Q: What does HSE06 ΔSCF give for a Zr atom (bonded to 6 O at 2.02 to 2.52 Å and 1 F at 2.12 Å; bonded to the added F; 1.4 Å into the orthorhombic Hf0.5Zr0.5O2 from the interface) at an O vacancy with added F (charge +1; 0.4 Å into the orthorhombic Hf0.5Zr0.5O2 from the interface) in a stack of (100)-oriented orthorhombic Hf$_{0.5}$Zr$_{0.5}$O$_{2}$ on amorphous SiO$_{2}$ (remark: atoms' shifts narrowly missed their lab check; one small model of the interface; the alloy is an ordered stand-in)?
A: The Zr 3d core-level shift relative to the same atom in the defect-free structure is 0.47 eV.